Simulation summary

SrPd7ClF15 [R3] / r²SCAN / G 30 GPa / tensile modulus 83 GPa